Simulation summary

Q: What does DFT-r2SCAN give for Pb<sub>2</sub>STe (space group R-3m, #166)?
A: The modulus of rigidity (Hill average) is 28.12 GPa, the E<sub>VRH</sub> is 70.84 GPa, the energy difference ΔE with respect to the P4/mmm phase is -66.40 meV atom⁻¹, the Poisson's ratio ν<sub>H</sub> in the Hill approximation is 0.260 and the polycrystalline longitudinal sound velocity is 3.330 km s⁻¹.

Q: What does DFT-HSE06 give for NbTaCs<sub>6</sub>Po<sub>8</sub> (space group P-43m, #215)?
A: The onset energy of strong light absorption (abs. coeff. 10/μm) is 2.201 eV, the reflectance at 589 nm is 23.47 %, the index of refraction at 589 nm is 2.848, the extinction coefficient κ (λ = 589 nm) is 0.280, the index of refraction at 193 nm is 1.498 and the extinction coefficient κ (λ = 193 nm) is 1.728.